Compound	Case	Method	Remark	Energy of the conduction-band valley at fractional position 0.25 along the K→H line relative to the conduction-band minimum, undoped host [eV]	Doping-induced change in the energy of the electron valley at 0.25 along the K→H line above the conduction band edge [eV]	Depth of the K valence valley below the VBM, undoped host [eV]	Change on doping in the depth of the valence valley at K below the valence band edge [eV]
2H-MoSe2 (P63/mmc) with Sb on 2.08% of the Se sites (6.7×10²⁰ cm⁻³)	bulk layered crystal, periodic array of neutral dopants, at the undoped r2SCAN+rVV10 lattice, no spin-orbit coupling	HSE06 on r²SCAN+rVV10 geometries	not checked against measurements	0.170	0.019	0.272	-0.051